Simulation summary

Q: What does PBEsol give for Cu₄LiO₅ (I4/m)?
A: The formation energy is -0.75 eV/atom.

Q: What does r2SCAN+U, at the ground state's structure give for Lu₂CaO₄ (Pnma) (site: Lu)?
A: The estimated depth of Ce³⁺'s 5d level below the conduction band is 0.53 eV.